Calculations on a Zn atom (bonded to 5 O; 2.40 Å from the defect) at interstitial H (charge -1; as a hydroxyl; nearest metals Zn at 2.4 Å, In at 2.6 Å, In at 2.6 Å, Zn at 2.8 Å and In at 3.2 Å) in InGaZnO₄ (amorphous) with r²SCAN (remark: such values missed their lab check; a learned potential made the glass; it may ionize in a larger cell; metals trap two of the electrons, and in HSE06 such forms are almost never as stable as charge +1; includes a lasting rearrangement of the glass) yield a C_Q(⁶⁷Zn) of -14.4 MHz and a quadrupolar asymmetry of 0.40.